Relaxed structures from a DFT study of these cases:
- dimethylbis(methylcyclopentadienyl)hafnium adsorbed on a full inhibitor layer of (dimethylamino)trimethylsilane (bound by SiMe3(NMe2) → SiC5H14N* + ½ H2; 2.0 per nm²) on bare W(110)
- the reaction [C5H14NSi]* + Hf(MeCp)2Me2 → Me* + [C5H14NSi]Hf(MeCp)2Me* (Hf(MeCp)2Me2 = dimethylbis(methylcyclopentadienyl)hafnium) at a full inhibitor layer of (dimethylamino)trimethylsilane (bound by SiMe3(NMe2) → SiC5H14N* + ½ H2; 2.0 per nm²) on bare W(110)
- the reaction Hf(MeCp)2Me2 → C14H19Hf* + H* (by C-H scission; Hf(MeCp)2Me2 = dimethylbis(methylcyclopentadienyl)hafnium) at a full inhibitor layer of (dimethylamino)trimethylsilane (bound by SiMe3(NMe2) → SiC5H14N* + ½ H2; 2.0 per nm²) on bare W(110)
- dimethylbis(methylcyclopentadienyl)hafnium adsorbed on a full inhibitor layer of (dimethylamino)trimethylsilane (bound by SiMe3(NMe2) → SiC5H14N* + ½ H2; 2.0 per nm²), less one molecule per cell, on bare W(110)
- the reaction Hf(MeCp)2Me2 → C14H19Hf* + H* (by C-H scission; Hf(MeCp)2Me2 = dimethylbis(methylcyclopentadienyl)hafnium) at a full inhibitor layer of (dimethylamino)trimethylsilane (bound by SiMe3(NMe2) → SiC5H14N* + ½ H2; 2.0 per nm²), less one molecule per cell, on bare W(110)

They can include metastable forms and reference structures, such as a clean host or a free molecule. Learned potentials proposed many of the starting structures, and made any amorphous part.

A slab (C29H62HfN3Si3W84), relaxed in r2SCAN+rVV10 with the first 42 atoms held:
182
Lattice="12.9382 0 0 -5.9863 11.47 0 0 0 30" pbc="T T F"
W 3.862 0.273 6
W 11.586 0.819 6
W 6.373 1.365 6
W 1.159 1.912 6
W 8.883 2.458 6
W 3.669 3.004 6
W -1.545 3.55 6
W 6.179 4.096 6
W 0.965 4.643 6
W 8.69 5.189 6
W 3.476 5.735 6
W -1.738 6.281 6
W 5.986 6.827 6
W 0.772 7.374 6
W 8.497 7.92 6
W 3.283 8.466 6
W -1.931 9.012 6
W 5.793 9.558 6
W 0.579 10.104 6
W -4.635 10.651 6
W 3.09 11.197 6
W 0 0 8.235
W 7.724 0.546 8.235
W 2.51 1.092 8.235
W 10.235 1.639 8.235
W 5.021 2.185 8.235
W -0.193 2.731 8.235
W 7.531 3.277 8.235
W 2.317 3.823 8.235
W 10.042 4.37 8.235
W 4.828 4.916 8.235
W -0.386 5.462 8.235
W 7.338 6.008 8.235
W 2.124 6.554 8.235
W -3.09 7.101 8.235
W 4.635 7.647 8.235
W -0.579 8.193 8.235
W 7.145 8.739 8.235
W 1.931 9.285 8.235
W -3.283 9.832 8.235
W 4.441 10.378 8.235
W -0.772 10.924 8.235
W 5.806 9.546 10.442
W 3.867 0.268 10.477
W 11.585 0.823 10.465
W 6.367 1.376 10.466
W 1.169 1.918 10.477
W 8.881 2.459 10.484
W 3.67 2.984 10.467
W -1.539 3.555 10.467
W 6.183 4.113 10.471
W 0.956 4.643 10.471
W 8.685 5.183 10.489
W 3.474 5.727 10.46
W -1.744 6.266 10.484
W 5.983 6.83 10.468
W 0.774 7.385 10.483
W 8.49 7.906 10.477
W 3.282 8.472 10.477
W -1.932 9.015 10.468
W 0.583 10.109 10.491
W -4.622 10.67 10.478
W 3.071 11.186 10.471
W 0.027 0.03 12.606
W 10.274 1.653 12.604
W 5.059 2.172 12.603
W 2.301 3.869 12.615
W 4.789 4.924 12.604
W 2.129 6.592 12.62
W -3.107 7.082 12.626
W 4.599 7.673 12.602
W -0.588 8.178 12.626
W 7.133 8.77 12.604
W -3.273 9.822 12.618
W 4.44 10.355 12.612
W -0.748 10.917 12.624
W 7.764 0.511 12.674
W -0.188 2.709 12.67
W 7.549 3.257 12.658
W 9.983 4.378 12.731
W -0.401 5.458 12.659
W 7.301 6.062 12.736
W 2.504 1.09 12.776
W 1.885 9.24 12.815
C 9.435 0.275 14.288
C 0.745 3.688 14.465
H 4.278 10.915 14.471
C 8.894 3.76 14.64
H 1.815 4.125 14.557
H 10.003 1.14 14.732
H 7.866 3.253 14.692
H 0.2 4.523 14.96
H 4.574 1.636 15.132
H 5.042 5.83 15.105
N 7.142 6.083 15.136
N 2.484 1.355 15.165
H 9.496 3.017 15.179
H -2.815 7.212 15.194
N 1.899 9.371 15.216
H 12.342 0.335 15.347
H 6.17 7.95 15.313
H 7.937 8.045 15.321
H 3.655 3.127 15.355
H 5.957 4.33 15.365
H 0.208 8.13 15.425
H -0.166 9.855 15.403
H 2.424 7.342 15.468
H 3.799 8.456 15.454
H -4.306 10.882 15.489
C 3.697 2.073 15.628
C 5.919 5.393 15.61
H -2.545 10.987 15.56
H 6.162 0.63 15.685
Si 0.995 2.28 15.692
Si 8.621 5.226 15.735
C 7.084 7.463 15.673
Si 2.439 11.049 15.7
C 2.512 0.026 15.832
C 2.775 8.324 15.803
C 0.546 9.115 15.769
H -1.986 5.89 15.991
C -2.928 6.444 15.971
C -0.387 1.098 16.102
H 11.64 1.69 16.231
C 7.024 0.618 16.346
H 7.385 1.647 16.434
H 3.824 1.971 16.714
H 5.791 5.518 16.693
H 7.069 7.458 16.773
H 2.477 0.134 16.926
H -3.056 6.956 16.928
H 2.747 8.364 16.899
H 0.567 9.125 16.869
H 4.552 10.377 16.889
H -0.175 0.604 17.056
H -0.291 6.771 17.107
C 3.624 10.89 17.149
H 6.727 0.28 17.344
C 1.395 3.08 17.348
H 2.131 3.883 17.271
H -1.876 8.828 17.369
H 9.877 0.431 17.472
H 7.45 3.852 17.497
C 8.254 4.59 17.477
H 0.48 3.526 17.749
H 9.152 4.093 17.859
H 3.18 10.387 18.01
H 1.752 2.357 18.089
C -0.115 6.356 18.086
H 7.996 5.386 18.183
H 2.038 6.8 18.435
C -2.017 9.023 18.422
H -2.098 5.501 18.647
C 1.114 6.363 18.785
H -0.649 10.734 18.807
C -1.066 5.685 18.897
H -3.533 7.496 19.033
H 1.602 9.424 19.051
C -1.386 10.037 19.174
C -2.884 8.317 19.299
C 0.94 5.702 20.021
Hf -0.541 7.823 20.025
C -0.413 5.293 20.089
C 1.322 9.075 20.051
H 2.182 8.527 20.448
C -1.854 9.951 20.504
C -2.8 8.901 20.586
H 2.664 4.636 20.685
H 1.18 9.969 20.668
H -0.866 4.776 20.922
C 2 5.432 21.035
H 2.617 6.313 21.223
H -1.532 10.568 21.331
H -3.9 7.48 21.761
C -3.628 8.537 21.772
H -4.555 9.117 21.775
H 1.569 5.109 21.982
C -0.617 7.475 22.236
H -1.437 6.835 22.579
H 0.312 7.001 22.568
H -3.105 8.743 22.706
H -0.708 8.427 22.771

A slab (C29H62HfN3Si3W84), relaxed in r2SCAN+rVV10 with the first 42 atoms held:
182
Lattice="12.9382 0 0 -5.9863 11.47 0 0 0 30" pbc="T T F"
W 3.862 0.273 6
W 11.586 0.819 6
W 6.373 1.365 6
W 1.159 1.912 6
W 8.883 2.458 6
W 3.669 3.004 6
W -1.545 3.55 6
W 6.179 4.096 6
W 0.965 4.643 6
W 8.69 5.189 6
W 3.476 5.735 6
W -1.738 6.281 6
W 5.986 6.827 6
W 0.772 7.374 6
W 8.497 7.92 6
W 3.283 8.466 6
W -1.931 9.012 6
W 5.793 9.558 6
W 0.579 10.104 6
W -4.635 10.651 6
W 3.09 11.197 6
W 0 0 8.235
W 7.724 0.546 8.235
W 2.51 1.092 8.235
W 10.235 1.639 8.235
W 5.021 2.185 8.235
W -0.193 2.731 8.235
W 7.531 3.277 8.235
W 2.317 3.823 8.235
W 10.042 4.37 8.235
W 4.828 4.916 8.235
W -0.386 5.462 8.235
W 7.338 6.008 8.235
W 2.124 6.554 8.235
W -3.09 7.101 8.235
W 4.635 7.647 8.235
W -0.579 8.193 8.235
W 7.145 8.739 8.235
W 1.931 9.285 8.235
W -3.283 9.832 8.235
W 4.441 10.378 8.235
W -0.772 10.924 8.235
W 5.805 9.547 10.443
W 3.864 0.267 10.478
W 11.583 0.822 10.466
W 6.366 1.375 10.464
W 1.168 1.917 10.477
W 8.882 2.458 10.483
W 3.671 2.983 10.463
W -1.54 3.557 10.469
W 6.185 4.116 10.469
W 0.956 4.643 10.467
W 8.686 5.184 10.491
W 3.476 5.728 10.459
W -1.744 6.269 10.481
W 5.986 6.831 10.47
W 0.772 7.385 10.485
W 8.491 7.907 10.479
W 3.282 8.471 10.478
W -1.932 9.017 10.472
W 0.581 10.108 10.491
W -4.622 10.67 10.48
W 3.07 11.183 10.471
W 0.026 0.029 12.61
W 10.265 1.645 12.61
W 5.053 2.173 12.596
W 7.547 3.252 12.647
W 2.302 3.873 12.603
W 4.794 4.926 12.6
W 2.137 6.592 12.615
W -3.103 7.08 12.623
W 4.607 7.67 12.606
W -0.589 8.179 12.632
W 7.137 8.767 12.607
W -3.275 9.826 12.626
W 4.442 10.355 12.613
W -0.751 10.917 12.632
W 7.761 0.497 12.665
W -0.199 2.708 12.658
W 9.985 4.377 12.731
W -0.399 5.454 12.667
W 2.495 1.104 12.783
W 7.314 6.058 12.75
W 1.892 9.229 12.82
C 9.408 0.265 14.304
C 0.698 3.767 14.412
H 1.773 4.198 14.517
H 4.217 10.892 14.505
C 8.914 3.702 14.616
H 7.881 3.196 14.658
H 9.968 1.114 14.773
H 0.151 4.613 14.896
H 9.505 2.944 15.148
H 5.068 5.843 15.127
N 2.446 1.463 15.153
H 4.537 1.758 15.156
N 7.175 6.022 15.163
N 1.99 9.31 15.214
H 3.604 3.247 15.326
H 5.93 4.305 15.333
H 12.305 0.401 15.372
H -2.712 7.032 15.387
H 2.861 7.401 15.422
H 6.266 7.919 15.353
H 8.033 7.949 15.412
H 4.025 8.73 15.423
H -0.123 9.42 15.417
H 5.844 0.163 15.537
H -4.34 10.996 15.528
C 3.648 2.199 15.623
C 5.928 5.36 15.617
H 0.563 7.801 15.57
H -2.58 11.104 15.585
Si 2.293 11.056 15.645
Si 0.94 2.371 15.657
C 7.151 7.392 15.728
C 2.481 0.15 15.849
Si 8.618 5.109 15.78
C 3.04 8.421 15.777
C 0.716 8.855 15.823
H 6.843 1.543 15.927
C 6.711 0.475 16.118
C -0.428 1.182 16.109
C -2.91 6.27 16.148
H 11.591 1.762 16.238
H -1.996 5.672 16.229
H 3.755 2.118 16.712
H 5.805 5.449 16.704
H 7.1 7.358 16.828
H 2.455 0.288 16.938
H 3.016 8.434 16.874
H 0.75 8.962 16.918
H -1.761 8.816 16.995
H -0.194 0.713 17.071
H -3.084 6.761 17.11
H 4.32 10.683 17.11
H 6.501 0.338 17.183
H 2.046 4.031 17.204
C 3.313 11.087 17.229
C 1.316 3.224 17.296
H 7.424 3.557 17.358
C 8.177 4.343 17.447
H 9.399 0.662 17.544
H 0.39 3.669 17.675
H 9.083 3.875 17.848
H -0.546 6.879 17.755
H -4.318 8.934 17.763
C -2.139 9.379 17.834
H 2.821 10.553 18.048
H 1.674 2.528 18.06
H 7.832 5.061 18.195
C -3.492 9.45 18.232
C -1.392 10.203 18.712
H -0.325 10.364 18.683
C -0.585 6.795 18.83
H -2.175 5.273 19.158
H 8.421 6.849 19.201
C -3.598 10.318 19.343
H 0.96 8.257 19.51
H 0.781 0.223 19.635
C -1.427 5.935 19.567
C -2.293 10.778 19.64
C 0.199 7.529 19.757
H 7.28 10.004 19.847
Hf -2.175 8.279 20.047
C -4.862 10.728 20.021
C 8.794 7.21 20.164
H 8.04 7.905 20.55
H -2.032 11.44 20.452
H 8.829 6.349 20.839
C -1.158 6.138 20.941
C -0.133 7.105 21.067
H -4.73 10.84 21.099
H -1.66 5.649 21.763
C -2.227 9.077 22.139
H 0.966 8.523 22.246
C 0.553 7.516 22.326
H -3.093 9.729 22.287
H -1.344 9.651 22.44
H 1.381 6.835 22.539
H -2.321 8.244 22.846
H -0.123 7.495 23.18

A slab (C15H42N3Si3W84), relaxed in r2SCAN+rVV10 with the first 42 atoms held:
147
Lattice="12.9382 0 0 -5.9863 11.47 0 0 0 25" pbc="T T F"
W 3.862 0.273 6
W 11.586 0.819 6
W 6.373 1.365 6
W 1.159 1.912 6
W 8.883 2.458 6
W 3.669 3.004 6
W -1.545 3.55 6
W 6.179 4.096 6
W 0.965 4.643 6
W 8.69 5.189 6
W 3.476 5.735 6
W -1.738 6.281 6
W 5.986 6.827 6
W 0.772 7.374 6
W 8.497 7.92 6
W 3.283 8.466 6
W -1.931 9.012 6
W 5.793 9.558 6
W 0.579 10.104 6
W -4.635 10.651 6
W 3.09 11.197 6
W 0 0 8.235
W 7.724 0.546 8.235
W 2.51 1.092 8.235
W 10.235 1.639 8.235
W 5.021 2.185 8.235
W -0.193 2.731 8.235
W 7.531 3.277 8.235
W 2.317 3.823 8.235
W 10.042 4.37 8.235
W 4.828 4.916 8.235
W -0.386 5.462 8.235
W 7.338 6.008 8.235
W 2.124 6.554 8.235
W -3.09 7.101 8.235
W 4.635 7.647 8.235
W -0.579 8.193 8.235
W 7.145 8.739 8.235
W 1.931 9.285 8.235
W -3.283 9.832 8.235
W 4.441 10.378 8.235
W -0.772 10.924 8.235
W 3.869 0.27 10.474
W 11.586 0.82 10.473
W 6.369 1.38 10.469
W 1.169 1.917 10.476
W 8.882 2.46 10.494
W 3.672 2.986 10.472
W -1.539 3.548 10.462
W 6.185 4.112 10.477
W 0.957 4.64 10.475
W 8.685 5.184 10.488
W 3.475 5.724 10.464
W -1.745 6.265 10.486
W 5.981 6.829 10.468
W 0.767 7.371 10.465
W 8.489 7.907 10.476
W 3.283 8.47 10.473
W -1.936 9.013 10.465
W 5.803 9.549 10.452
W 0.582 10.114 10.477
W -4.624 10.669 10.476
W 3.082 11.2 10.47
W 0.019 0.029 12.609
W 10.279 1.65 12.627
W 5.069 2.173 12.612
W 2.301 3.867 12.628
W 4.787 4.92 12.616
W -0.4 5.47 12.639
W 2.115 6.584 12.633
W -3.107 7.091 12.634
W 4.584 7.675 12.606
W -0.576 8.179 12.623
W 7.126 8.778 12.61
W 1.896 9.237 12.644
W -3.273 9.819 12.611
W 4.419 10.364 12.648
W -0.732 10.909 12.615
W 7.771 0.514 12.7
W -0.179 2.71 12.678
W 7.558 3.266 12.673
W 9.993 4.383 12.726
W 7.294 6.064 12.721
W 2.518 1.077 12.755
C 9.354 0.308 14.36
C 0.801 3.59 14.509
H 4.095 10.882 14.55
H 1.86 4.044 14.598
H 10.029 1.164 14.687
H 7.903 3.403 14.732
C 8.943 3.869 14.662
H 0.241 4.4 15.015
H -2.775 7.417 14.987
N 2.533 1.227 15.138
H 5.087 5.793 15.143
N 7.171 6.152 15.107
H 4.633 1.377 15.171
H 9.537 3.125 15.208
H 7.846 8.166 15.196
H 12.394 0.217 15.289
H 3.795 2.934 15.324
H 6.082 7.955 15.267
H 1.979 9.047 15.342
H 6.083 4.347 15.425
H -4.31 10.767 15.4
H -2.541 10.816 15.435
H 0.504 9.986 15.539
C 3.771 1.886 15.624
C 5.998 5.414 15.634
C 7.041 7.543 15.599
Si 1.056 2.154 15.69
Si 8.71 5.396 15.698
C -3.451 11.34 15.747
H 6.677 1.599 15.847
C -2.894 6.699 15.817
H -1.919 6.219 15.932
C 1.503 9.831 15.95
Si 2.487 11.415 16.035
C -0.325 0.963 16.059
H 11.69 1.527 16.219
H 4.27 9.338 16.322
C 7.412 1.357 16.617
H 3.857 1.809 16.715
H 5.893 5.571 16.715
H -3.082 7.308 16.71
H 7.073 7.58 16.698
H 7.992 2.257 16.816
H -3.463 11.406 16.845
H -0.098 0.437 16.992
H 1.407 9.425 16.964
C 4.432 9.897 17.248
N 3.73 11.163 17.218
H 2.211 3.692 17.32
C 1.451 2.91 17.37
H 5.515 10.045 17.353
H 6.887 1.077 17.535
C 8.458 4.915 17.506
H 7.666 4.182 17.664
H 0.534 3.371 17.751
H 9.389 4.48 17.883
H 1.769 2.169 18.108
H 8.241 5.786 18.13
H 4.101 9.261 18.085
H 9.427 1.444 18.337
C 9.929 0.479 18.409
H 10.999 0.671 18.569
H 3.567 11.441 19.312

A slab (C29H62HfN3Si3W84), relaxed in r2SCAN+rVV10 with the first 42 atoms held:
182
Lattice="12.9382 0 0 -5.9863 11.47 0 0 0 30" pbc="T T F"
W 3.862 0.273 6
W 11.586 0.819 6
W 6.373 1.365 6
W 1.159 1.912 6
W 8.883 2.458 6
W 3.669 3.004 6
W -1.545 3.55 6
W 6.179 4.096 6
W 0.965 4.643 6
W 8.69 5.189 6
W 3.476 5.735 6
W -1.738 6.281 6
W 5.986 6.827 6
W 0.772 7.374 6
W 8.497 7.92 6
W 3.283 8.466 6
W -1.931 9.012 6
W 5.793 9.558 6
W 0.579 10.104 6
W -4.635 10.651 6
W 3.09 11.197 6
W 0 0 8.235
W 7.724 0.546 8.235
W 2.51 1.092 8.235
W 10.235 1.639 8.235
W 5.021 2.185 8.235
W -0.193 2.731 8.235
W 7.531 3.277 8.235
W 2.317 3.823 8.235
W 10.042 4.37 8.235
W 4.828 4.916 8.235
W -0.386 5.462 8.235
W 7.338 6.008 8.235
W 2.124 6.554 8.235
W -3.09 7.101 8.235
W 4.635 7.647 8.235
W -0.579 8.193 8.235
W 7.145 8.739 8.235
W 1.931 9.285 8.235
W -3.283 9.832 8.235
W 4.441 10.378 8.235
W -0.772 10.924 8.235
W -1.542 3.551 10.434
W 3.874 0.266 10.462
W 11.597 0.821 10.47
W 6.374 1.376 10.472
W 1.165 1.914 10.479
W 8.879 2.464 10.482
W 3.665 2.989 10.477
W 6.18 4.113 10.475
W 0.968 4.655 10.509
W 8.685 5.191 10.48
W 3.463 5.719 10.486
W -1.743 6.265 10.482
W 5.967 6.83 10.456
W 0.768 7.375 10.47
W 8.486 7.907 10.472
W 3.262 8.449 10.485
W -1.937 9.008 10.465
W 5.793 9.558 10.457
W 0.587 10.114 10.483
W -4.626 10.661 10.468
W 3.084 11.204 10.478
W 0.028 0.011 12.648
W 10.302 1.673 12.581
W 5.098 2.145 12.626
W 4.798 4.922 12.614
W -0.418 5.485 12.605
W 4.575 7.652 12.582
W -0.576 8.185 12.623
W 7.118 8.759 12.593
W -3.28 9.8 12.606
W 4.381 10.357 12.645
W -0.713 10.899 12.6
W 7.792 0.546 12.733
W 2.572 1.021 12.696
W -0.171 2.71 12.693
W 7.568 3.273 12.657
W 2.283 3.802 12.682
W 10.005 4.383 12.709
W 7.271 6.057 12.691
W -3.118 7.102 12.651
W 1.884 9.239 12.65
W 2.08 6.552 12.917
H 3.983 3.591 13.68
C 9.432 0.485 14.364
H 10.275 1.274 14.5
C 0.836 3.101 14.636
C 8.917 3.941 14.636
H 6.476 10.911 14.556
H 4.053 10.983 14.555
H 7.882 3.463 14.704
H -3.227 7.663 14.717
H 1.852 3.592 14.751
H -3.735 10.288 15.013
N 2.7 0.896 15.062
H 4.703 1.556 15.15
H 5.022 5.66 15.065
N 7.07 6.142 15.053
H 7.566 8.213 15.104
H 9.513 3.217 15.196
H 0.208 3.809 15.185
C 2.21 6.315 15.168
H 2.684 7.309 15.219
H 5.83 7.835 15.228
H 2.304 9.316 15.242
H -2.012 10.692 15.253
C 12.792 0.078 15.428
H 6.093 4.274 15.367
H 3.008 5.595 15.358
Si 1.067 1.492 15.542
H -2.055 6.572 15.518
C -3.086 6.912 15.537
C 6.832 7.518 15.535
C -3.036 10.981 15.509
H 3.517 2.788 15.622
C 5.946 5.333 15.572
Si 8.653 5.49 15.624
C 3.755 1.727 15.681
H 11.853 0.457 15.834
H 6.418 0.585 15.85
H 4.756 9.546 16.119
H 7.165 10.782 16.124
Si 8.86 0.632 16.199
H 6.946 2.215 16.227
C 1.19 6.135 16.222
H -0.133 7.928 16.199
C 2.068 9.565 16.299
H 1.051 9.956 16.321
H -3.215 7.542 16.428
C 7.1 1.163 16.472
H 10.733 2.314 16.605
H 5.805 5.496 16.648
C 0.109 6.966 16.628
H 6.888 7.575 16.632
H -3.169 10.883 16.597
H 3.899 1.453 16.733
H 2.096 8.629 16.86
N 3.006 10.507 16.867
H 1.83 4.178 17.027
C 1.106 4.975 17.039
C 4.308 9.894 17.064
C 10.018 1.737 17.196
H 3.819 6.914 17.249
C 1.1 1.672 17.425
H 6.85 1.009 17.528
C 8.492 5.091 17.455
H 5.002 10.595 17.529
H 7.826 4.247 17.649
C -0.684 6.264 17.58
H 4.21 9.025 17.719
H 0.15 2.093 17.762
H 1.892 2.304 17.824
H 9.422 2.451 17.769
H 9.479 4.83 17.848
C -0.077 5.014 17.817
H 1.196 0.689 17.896
H 10.585 1.144 17.917
H 8.127 5.945 18.033
H -1.593 6.626 18.033
H 3.757 5.524 18.316
C 3.562 6.607 18.265
H -0.416 4.259 18.509
H -0.168 9.401 18.474
Hf 1.385 6.699 18.829
H 4.259 7.089 18.958
H 2.431 9.728 18.989
C 0.379 8.934 19.279
C 1.755 9.102 19.555
H 1.919 4.066 19.713
C -0.151 8.047 20.247
C 1.595 4.964 20.25
H -1.176 7.716 20.319
C 2.086 8.324 20.691
H 4.201 8.66 20.708
H 0.682 4.701 20.795
H 2.358 5.19 21.004
C 0.903 7.672 21.112
C 3.422 8.251 21.352
H 3.695 7.224 21.604
H 0.824 6.997 21.949
H 3.424 8.827 22.282

A slab (C29H62HfN3Si3W84), relaxed in r2SCAN+rVV10 with the first 42 atoms held:
182
Lattice="12.9382 0 0 -5.9863 11.47 0 0 0 30" pbc="T T F"
W 3.862 0.273 6
W 11.586 0.819 6
W 6.373 1.365 6
W 1.159 1.912 6
W 8.883 2.458 6
W 3.669 3.004 6
W -1.545 3.55 6
W 6.179 4.096 6
W 0.965 4.643 6
W 8.69 5.189 6
W 3.476 5.735 6
W -1.738 6.281 6
W 5.986 6.827 6
W 0.772 7.374 6
W 8.497 7.92 6
W 3.283 8.466 6
W -1.931 9.012 6
W 5.793 9.558 6
W 0.579 10.104 6
W -4.635 10.651 6
W 3.09 11.197 6
W 0 0 8.235
W 7.724 0.546 8.235
W 2.51 1.092 8.235
W 10.235 1.639 8.235
W 5.021 2.185 8.235
W -0.193 2.731 8.235
W 7.531 3.277 8.235
W 2.317 3.823 8.235
W 10.042 4.37 8.235
W 4.828 4.916 8.235
W -0.386 5.462 8.235
W 7.338 6.008 8.235
W 2.124 6.554 8.235
W -3.09 7.101 8.235
W 4.635 7.647 8.235
W -0.579 8.193 8.235
W 7.145 8.739 8.235
W 1.931 9.285 8.235
W -3.283 9.832 8.235
W 4.441 10.378 8.235
W -0.772 10.924 8.235
W 5.97 6.833 10.447
W 5.805 9.557 10.447
W 3.869 0.275 10.459
W 11.588 0.824 10.483
W 6.374 1.373 10.464
W 1.157 1.919 10.482
W 8.878 2.451 10.487
W 3.658 2.995 10.488
W -1.553 3.561 10.467
W 6.182 4.105 10.477
W 0.959 4.635 10.511
W 8.678 5.189 10.466
W 3.478 5.703 10.473
W -1.737 6.28 10.473
W 0.774 7.369 10.48
W 8.495 7.914 10.467
W 3.277 8.468 10.479
W -1.935 9.015 10.455
W 0.588 10.12 10.475
W -4.625 10.665 10.473
W 3.084 11.201 10.492
W 0.01 0.003 12.624
W 5.062 2.173 12.62
W 10.016 4.395 12.645
W -3.095 7.135 12.617
W 4.67 7.658 12.579
W -0.611 8.237 12.625
W 7.153 8.741 12.61
W -3.289 9.814 12.6
W -0.706 10.93 12.578
W 7.8 0.537 12.741
W 2.57 1.06 12.692
W 10.273 1.684 12.657
W -0.181 2.703 12.716
W 7.497 3.269 12.656
W 2.27 3.839 12.721
W 4.809 4.917 12.659
W -0.447 5.501 12.673
W 7.352 6.006 12.65
W 2.125 6.585 12.687
W 1.95 9.233 12.685
W 4.423 10.348 12.65
H 3.1 5.133 13.815
C 9.463 0.36 14.39
C 8.07 4.744 14.395
H 4.149 10.89 14.548
H 10.239 1.206 14.595
C 1.708 7.77 14.623
C 0.803 3.019 14.691
H 7.572 3.758 14.689
H 9.145 4.614 14.712
H 1.745 3.628 14.849
H 1.866 8.869 14.805
H 6.618 10.949 14.77
N 2.681 0.845 15.042
C 0.342 7.39 15.037
H -3.832 10.259 14.962
H 4.735 1.34 15.108
H 0.041 3.604 15.215
H 2.484 7.296 15.23
H 6.326 8.047 15.155
H -2.091 10.617 15.181
C -0.104 6.048 15.278
C -0.783 8.233 15.273
H -0.74 9.308 15.289
H 3.644 2.693 15.436
H 0.574 5.223 15.387
H 8.067 8.114 15.383
C -3.102 10.92 15.46
H 6.443 0.083 15.596
C 3.797 1.629 15.609
C -1.493 6.064 15.585
C -1.921 7.409 15.603
C 12.823 0.094 15.672
Si 1.111 1.486 15.656
H -2.929 7.767 15.745
H -2.086 5.193 15.813
Si 7.286 5.787 15.803
H 4.598 6.842 15.757
C 7.149 7.661 15.766
H 11.854 0.464 16.015
H 8.427 2.822 16.09
N 5.716 5.108 16.132
H 3.731 9.23 16.061
Si 8.835 0.416 16.197
H 3.659 5.436 16.245
C 4.595 5.978 16.424
H 7.18 10.828 16.409
C 1.112 11.236 16.412
H 6.236 3.089 16.471
H 1.107 10.144 16.451
H -3.223 10.798 16.547
H 3.906 1.435 16.684
C 8.961 2.175 16.781
H 10.001 2.516 16.808
H 7.001 7.996 16.801
H 5.323 9.474 16.771
C 4.249 9.602 16.95
C 5.693 3.907 16.953
H 4.661 3.582 17.091
N 3.925 10.986 17.21
C 8.359 5.57 17.338
H 9.25 6.199 17.285
H 6.7 0.132 17.365
H 1.998 6.121 17.363
H 2.234 7.862 17.436
C 1.321 1.906 17.481
H 8.682 4.552 17.545
H 4.574 6.338 17.466
H -1.25 10.214 17.508
H 1.962 2.776 17.646
Hf -0.545 7.179 17.595
H -0.429 4.405 17.745
H 8.525 2.305 17.774
H 3.976 8.956 17.796
H 0.339 2.146 17.902
C 1.654 7.037 17.854
H 6.119 4.059 17.958
H 1.722 1.072 18.066
H 7.772 5.921 18.195
H -3.312 8.599 18.163
C -1.249 9.455 18.274
C -0.931 5.13 18.397
H 5.656 11.356 18.359
C 4.562 11.465 18.416
H -1.979 4.828 18.475
H 10.328 1.046 18.594
C -2.327 8.594 18.61
H 1.913 6.963 18.916
C -0.159 9.132 19.11
H 0.822 9.581 19.077
H 4.228 10.896 19.296
H -0.489 5.031 19.397
C -1.913 7.75 19.674
H 9.43 6.316 19.794
C -0.566 8.078 19.958
C -2.762 6.787 20.433
H 0.051 7.583 20.695
H -2.159 6.001 20.888
H -3.29 7.309 21.235
